Simulation summary

We ran rev-vdW-DF2 on As substituting for Ge in Ni7GeSb2P2 (I4/mmm) (1 in 4) and found that its electronic density of states near the Fermi level (within about 0.4 eV) is 0.469 states/eV per atom.
When niobium selenide (NbSe2) (P63/mmc, No. 194) is calculated with r2SCAN+D3(BJ) (remark: doubtful: the cell's symmetry or starting geometry may have kept it from a lower structure), the electronic density of states near the Fermi level (within about 0.4 eV) is 0.609 states/eV per atom.
We ran MACE-MPA-0 (machine-learned potential) on a (110) slab of TiIrCoAl intermetallic (P4mm, No. 99) (d_slab = 8.5 Å) and found that its surface energy σ is 1.8 J m-2.
When Hg4Zn6SeSTe8 (Cm, No. 8) is calculated with r2SCAN, the formation energy from the elements is -0.4 eV atom⁻¹.
When neutral Ar at an interstitial site in HgGa2Se2Te2 (C2, No. 5) (relative to the pure elements, supercell of 35 atoms) is calculated with HSE06, the defect formation energy is 2.2 eV.
We ran HSE06 on the (110) surface of Mg2ZrTi (P4mm) (4.2 Å film) and found that its work function Φ is 3.4 eV.
When Ir7SbSi10 (Cm, No. 8) (two dopants in close proximity) is calculated with HSE06 (remark: doubtful: the cells may differ in a second way, such as a distortion that only some of them made, so their differences needn't come from the stated change), the electronic density of states near the Fermi level (within about 0.4 eV) is 0.127 states/eV per atom.
We ran r2SCAN+SOC on a Br-for-Se substitution (next to 2 Cu and 2 Rh) in copper rhodium selenide (Cu2RhSe4) (P2/m, No. 10) (1-in-16 replacement) and found that its electronic density of states near the Fermi level (within about 0.4 eV) is 0.453 states/eV per atom.
When the (10-10) surface of Mg3PtPd2Ga3 (P-62m) (12.0 Å film) is calculated with PBEsol, the work function Φ is 4.1 eV.
When TaCo2Al (Fm-3m) is calculated with PBEsol+DMFT, the long-time d-shell moment in the paramagnet (maximum over sites) is 0.489 μ_B and the max. instantaneous d moment is 1.455 μ_B.
We ran PET-MAD-S 1.6 (machine-learned potential) on ZrTi3V6Ir2 intermetallic (R3m, No. 160) and found that its GH is 56.29 GPa, its E_Hill is 151.0 GPa, its frequency of the highest optical mode at Γ in the computed cell is 353.9 1/cm, its excess enthalpy over a mechanical mixture of R-3m Zr2V3Ir and R-3m Ti2V3Ir is 6.865 meV atom⁻¹, its Voigt-Reuss-Hill Poisson ratio ν_VRH is 0.341 and its polycrystalline longitudinal elastic wave velocity vl is 5.315 km/s.
When the (11-20) surface of Cd4ZnS4Te (R3m) (8.3 Å film) is calculated with HSE06, the calculated energy band gap is 2.3 eV.